{"compound": "Cu3S4Ti", "space_group": "I-42m", "system": "neutral antisite sulfur on the titanium sublattice (STi), 32-atom cell", "method": "r2SCAN", "mean outward shift of the defect site's first shell of neighbours [Å]": 0.098, "largest shift of a host atom [Å]": 0.280}
{"compound": "Fr2Se2Zn", "space_group": "Ibam", "system": "neutral selenium vacancy (VSe), 30-atom cell", "method": "r2SCAN", "mean outward shift of the defect site's first shell of neighbours [Å]": -0.315, "largest shift of a host atom [Å]": 0.421}
{"compound": "AlGeSc", "space_group": "P4/nmm", "system": "neutral antisite aluminum on the germanium sublattice (AlGe), 24-atom cell", "method": "r2SCAN", "mean outward shift of the defect site's first shell of neighbours [Å]": 0.019, "largest shift of a host atom [Å]": 0.061}
{"compound": "Ti2Ir2In", "space_group": "P4/mbm", "system": "neutral Ti vacancy, 30-atom cell", "method": "r2SCAN", "mean outward shift of the defect site's first shell of neighbours [Å]": -0.029, "largest shift of a host atom [Å]": 0.082}